{"compound": "lattice diffusion of Pd in fcc Ir", "method": "RPBE", "remark": "the same calculation in r2SCAN missed its lab check", "activation energy for migration of the Pd–vacancy pair on Ir sites [eV]": 2.44}
{"compound": "Pd diffusion along the coincidence interface of Ir(111) with O-terminated α-quartz SiO2(0001)", "system": "matched at 13:4 surface cells, rotated by 13.9°, SiO2 strained by -0.4% and -0.4%", "method": "DFT (PBEsol)", "remark": "the same calculation in r2SCAN missed its lab check; an idealized interface", "migration energy of the Pd–vacancy pair on Ir sites along [-101] [eV]": 3.41, "migration energy of the Pd–vacancy pair on Ir sites along [1-21] [eV]": 3.41, "energy barrier for Pd interstitial or interstitialcy migration along [-101] [eV]": 1.83, "energy barrier for Pd interstitial or interstitialcy migration along [1-21] [eV]": 1.83}